ωB97M-V//r2SCAN+rVV10 predicts that the ligand transfer O* + SiF4 → O-SiF3* + F*, which hands F to a top Al atom (originally bonded to 3 O) on clean amorphous Al2O3 surface (lateral cell area of 1.11 nm²) (remark: not checked against measurements; one patch of a glass that a learned potential made; the saddle may be that of another motion) has an intrinsic activation energy (relative to the adsorbed reactant) of 0.00 eV, an energy of the TS referenced to the separated reactants of -2.08 eV, an activation energy of the reverse reaction of 0.04 eV and an overall barrier (largest rise from any state to a later one) of 0.00 eV.